DFT results

crystal	symmetry	case	method	remark	f$_{res}$,min from the phonon scattering phase shifts, sharp or broad resonance [THz]
zinc-blende AlP	F-43m	Na on Al's site, charge -2	r2SCAN + T-matrix	not checked against measurements; the defect's scattering is probably a little low; a charged defect's resonance can depend on the cell's size	2.6
zinc-blende BN	-	O interstitial defect (O$_{\mathrm{i}}$), charge state q = 0	PBEsol (partly with r2SCAN force constants) + T-matrix	not checked against measurements; from a small supercell, whose images affect the defect strongly	6.7
zinc-blende ZnSe	F-43m	P on Zn's site, charge +1	r2SCAN + T-matrix	not checked against measurements; the defect's scattering is probably a little low; a charged defect's resonance can depend on the cell's size	1.1
ZB AsGa	-	Au-for-Ga substitution (AuGa), defect charge of -2	HSE06 (partly with r2SCAN force constants) + T-matrix	not checked against measurements; the defect's scattering is probably a little low; a charged defect's resonance can depend on the cell's size; from a small supercell, whose images affect the defect strongly	1.3
monoclinic HfO$_2$	P2$_1$/c	B-for-Hf substitution (BHf), relaxed off-site B, interstitial–vacancy-like configuration, defect charge -1	HSE06 (partly with r2SCAN force constants) + T-matrix	not checked against measurements; the defect's scattering is probably a little low; a charged defect's resonance can depend on the cell's size; the host's anharmonic force constants fit less well than usual	4.3
B1 MgO	-	C-for-O substitution (CO), defect charge of -2	HSE06 (partly with r2SCAN force constants) + T-matrix	not checked against measurements; the defect's scattering is probably a little low; a charged defect's resonance can depend on the cell's size	7.1
wurtzite BeO	-	H-for-O substitution (HO), relaxed off-site H, interstitial–vacancy-like configuration, defect charge -1	HSE06 (partly with r2SCAN force constants) + T-matrix	not checked against measurements; the defect's scattering is probably a little low; a charged defect's resonance can depend on the cell's size	7.8
cubic diamond (C)	-	substitutional Nb (NbC), charge state +1, Nb relaxed off-center	PBEsol (partly with r2SCAN force constants) + T-matrix	not checked against measurements; from a small supercell, whose images affect the defect strongly	7.1
3C-SiC	F-43m	Mo on C's site, charge +2, Mo relaxed off the site	PBEsol (partly with r2SCAN force constants) + T-matrix	not checked against measurements; the defect's scattering is probably a little low; a charged defect's resonance can depend on the cell's size; from a small supercell, whose images affect the defect strongly	3.6
GaInO$_4$Zn	R3m	Ba-for-In substitution (BaIn), ordered cell, defect charge -1	r2SCAN + T-matrix	not checked against measurements; the defect's scattering is probably a little low; a charged defect's resonance can depend on the cell's size; the real, disordered material conducts heat much less well	1.4
B4 OZn	-	Pt-for-Zn substitution (PtZn), Pt off-site (neutral, 2 unpaired electrons)	r2SCAN + T-matrix	not checked against measurements; leaves out scattering by the defect's spin or reorientation; rough, as an atom is too loosely held to be harmonic	0.68
beta-N$_4$Si$_3$	-	Sn-for-Si substitution (SnSi), charge state q = 0	HSE06 (partly with r2SCAN force constants) + T-matrix	not checked against measurements; this method makes the pure crystal's conductivity far too high	4.1
zinc-blende BP	F-43m	interstitial Al, charge +3	PBEsol (partly with r2SCAN force constants) + T-matrix	not checked against measurements; from a small supercell, whose images affect the defect strongly	9.5
ZB InP	-	B interstitial defect (B$_{\mathrm{i}}$), defect charge of +1	HSE06 (partly with r2SCAN force constants) + T-matrix	not checked against measurements; the defect's scattering is probably a little low; a charged defect's resonance can depend on the cell's size	1.6
alpha-Al2O3	R-3c	S on O's site, neutral	HSE06 (partly with r2SCAN force constants) + T-matrix	not checked against measurements	6.1
zinc-blende Ge$_{0.5}$Si$_{0.5}$	-	Au interstitial defect (Au$_{\mathrm{i}}$), ordered cell, defect charge +1	HSE06 (partly with r2SCAN force constants) + T-matrix	not checked against measurements; the real, disordered material conducts heat much less well; rough, as an atom is too loosely held to be harmonic	0.82